Ru(0001) with a quarter monolayer of atomic oxygen adsorbed at hcp hollows in a (2×2) arrangement, surface Ru atom (bonded to O and 9 Ru, and to Cl of the adsorbate; 1.1 Å below the adsorbate-free surface's top heavy atom; one of 2 alike) beside the adsorbed product of the step MoO2Cl2 → MoO2Cl* + Cl*, coverage 0.99 per nm² by RPBE ΔSCF on r²SCAN+rVV10 geometries (remark: its lab check passed, but had no case like this; the product may have lower forms) → core-level Ru 3d5/2 binding energy (from the Fermi level, calibrated to one measured line) 280.08 eV, core-level Ru 3d5/2 binding-energy shift (relative to the substrate's own line) 0.08 eV